Task: estimate the DFT (r2SCAN) result for La3Pt4In2Ge2 in P-3m1.
Answer: number of electrons in occupied 4p states per Ge atom 3.0 and Ge 4p-band center vs. E<sub>F</sub> (occupied states) -2.60 eV

Task: estimate the DFT (r2SCAN) result for rhombohedral CaIn(BO<sub>3</sub>)<sub>2</sub> in R-3.
Answer: number of electrons in occupied 5s states per In atom 0.5, In 5s-band center vs. E<sub>F</sub> (occupied states) -5.64 eV, number of electrons in occupied 5p states per In atom 0.7, In 5p-band center vs. E<sub>F</sub> (occupied states) -4.03 eV, number of electrons in occupied 2p states per B atom 1.0 and B 2p-band center vs. E<sub>F</sub> (occupied states) -4.17 eV